According to DFT-r2SCAN, La substituting for Hf in zircon-type HfSiO4 has a Bader charge of the La atom in charge state -1 of 2.22 e.

At the r2SCAN+rVV10 level, a top La atom (originally bonded to 9 F) carrying 2 NMe2 (the surface has 2 F fewer) on LaF3(0001) slab (surface area of 1.33 nm² per cell) (remark: a state may be metastable) shows a La Bader charge of 2.32 e, a sum of the Bader charges of the ligands of -1.31 e, a Δz of the La atom (positive outward) of 0.17 angstrom, a shortest La–surface bond length of 2.45 angstrom and a number of remaining La–surface bonds of 8.

At the DFT-PBEsol level, La-for-Ti substitution in a monoclinic HfO2(010) stack with TiN(001) electrodes on both sides (site coordinated to 5 N and 1 O, 1.0 Å from the electrode's surface plane at interface 1, 9.4×10¹³ cm⁻²) (remark: one site in one model) shows a Bader charge on La of 1.86 e.

According to r2SCAN+rVV10, a top La atom (originally bonded to 8 Cl) carrying 1 CH3COO (the surface has 1 Cl fewer) on LaCl3(10-10) (1.96 nm² cell) has a La Bader charge of 2.18 e, a sum of the Bader charges of the ligands of -0.70 e, a Δz of the La atom (positive outward) of 0.03 angstrom, a shortest La–surface bond length of 2.91 angstrom and a number of remaining La–surface bonds of 7.